Simulation summary

bare W(110) versus amorphous Si3N4 with 4.3 NH2 and 4.3 NH per nm², initial uptake of HfCl4 after the inhibitor HCOOH (100 Pa; a layer with a one-molecule gap in each cell wherever it stays), precursor at 10 Pa; transition-state theory on optB88-vdW//r2SCAN+rVV10 (no better than guessing on published processes) (remark: r2SCAN+rVV10 missed its lab check on sticking probabilities; first steps on ideal surfaces, not a film's selectivity; one patch of a glass that a learned potential made; the limits are for a further step that takes 1 s or no time; the slab has a lower form; this approach missed its lab check on selectivity; uptake on Si3N4 is rough; uptake on W(110) is rough); log10 uptake-rate ratio, W(110) over Si3N4, at 250 °C (lower bound): -11.4; upper limit of log10 of the uptake rate on W(110) over that on Si3N4 at 250 °C: 4.9